DFT results

Crystal, Method, Magnetic moment [μB/atom]
anapaite (Ca2Fe(PO4)2·4H2O), r²SCAN+U, 0.16